Simulation summary

* SnGe3Si10 (R3m), -1% biaxial strain in the (0001) plane: DFT (r2SCAN) cell volume per atom 21.2 Å³ per atom
* PbTiP2O8 (C2/m): DFT (r2SCAN) calculated band gap 3.02 eV
* Sn2Rh2U (I4/mmm): DFT (PBEsol) (remark: not the ground state) D(E) averaged from about 0.4 eV below to about 0.4 eV above EF 1.780 states/eV per atom, maximum local spin moment 2.425 μB
* Fe9Hf2Sc (R-3m), -4.5% strain along [0001], no Poisson relaxation: DFT (PBEsol) D(E) averaged from about 0.4 eV below to about 0.4 eV above EF 1.087 states/eV per atom, spin polarization P close to the Fermi level -10.63 %, maximum local spin moment 1.663 μB, E_strain 27.82 meV per atom, uniaxial stress σ (positive in tension) -15.56 GPa